HfGeBr₆ in R3, rhombohedral by r2SCAN with the gap of HSE06, with independent particles → imaginary refractive index k of the film at 193 nm 1.36, refractive index n of the film at 193 nm 2.01
C₂H₄B₇N₇ in Pm, monoclinic by r2SCAN+rVV10 → K0 111 GPa
AuPt₃Sc₄ in Im3̄m, cubic by r²SCAN → volumetric mass density 11.04 g/cm³, energy relative to competing phases 18 meV/atom, E_coh 5.74 eV per atom, DOS at EF 0.58 per eV per atom
Ni₂H in Pnnm, orthorhombic by r²SCAN → K0 210 GPa
Al3BN4 in Pmn21 by HSE → net magnetization 0.0 μB/atom
YC in C2/m, monoclinic by r²SCAN → net magnetization 0.0 μB/atom
spinel Cu₂GeO₄ by r2SCAN+U → computed electronic band gap 2.4 eV
eulytite (Bi₄Si₃O₁₂) by r2SCAN+rVV10 → K0 73 GPa
V₂TaMgO₆ in P1, triclinic, gap: HSE06, wavelength: 633, thickness: 200 by r2SCAN+U with independent particles and HSE06's gap, at long wavelengths → long-wavelength refractive index (IPA) 2.46, zero-frequency birefringence at the independent-particle level 0.704
Ga₄Zn₃N₆ in Pnnm, orthorhombic by HSE → computed minimum vertical gap between the valence and conduction bands 1.76 eV
Al₄Cu in P4/nmm, tetragonal by r²SCAN → formation enthalpy -0.1 eV per atom
Ir₃CsTe₈ in P1̄, triclinic by r²SCAN → volume 32 Å3/atom
GePS in Pnna by r²SCAN → net magnetization 0.0 μB/atom
Mo₃CsS₃ in P6₃/m, hexagonal by r²SCAN → volumetric mass density 5.05 g/cm³, energy relative to competing phases -64 meV/atom, E_coh 4.75 eV per atom
YInSnTe3 in P3m1 by r2SCAN+rVV10 → net magnetization 0.0 μB/atom
Ti₅ScN₆ in C2/m, monoclinic by r²SCAN → net magnetization 0.0 μB/atom